First-principles data

With r²SCAN, we obtain for Si substituting for P (next to 5 Nb and 1 Ta) in Ta2Nb4As3P3 in Cm (1 in 9) a cell parameter a of 12.08 Å, a unit-cell parameter b of 3.413 Å, a lattice parameter c of 10.16 Å, a ⟨d⟩ from the doped site to its 6 NNs of 2.590 Å and a per-atom volume change ΔV/V_0 of 0.323 %.